Simulation summary

Formula & Case & Theory & Remark & ¹⁷O NMR quadrupolar coupling parameter C_Q [MHz] & Quadrupolar asymmetry \\
\hline
amorphous In-Zn-O with In:Zn = 1:5 & O atom (bonded to 4 Zn; 2.91 Å from the defect) at an O vacancy holding two H (charge +2; as one H on metal and a hydroxyl; the missing O was bonded to 2 In and 2 Zn; nearest metals Zn at 1.8 Å, In at 2.4 Å, In at 2.4 Å, Zn at 2.8 Å and Zn at 3.6 Å) & DFT-r2SCAN & such values missed their lab check; a learned potential made the glass & -1.83 & 0.19 \\